Computed values

GaAlTe2 in I-42d | r2SCANh | computed min. direct gap: 2.29 eV | computed band-gap energy (incl. SOC): 2.01 eV | ρ: 4.51 g/cc | energy above the convex hull of competing phases: 197 meV per atom